Calculated properties

compound	symmetry	theory	density of states at the Fermi energy [per eV per atom]
Y2Pd4Al3	Cmce	r2SCAN	0.49